First-principles data

FeNaS2 (C2/m, monoclinic) | r2SCAN+rVV10 (remark: has imaginary modes) | lowest phonon frequency ω_min (imaginary shown as negative): -29 cm^-1 | high-frequency edge of the phonon DOS: 411 cm^-1 | highest zone-centre LO frequency: 410 cm^-1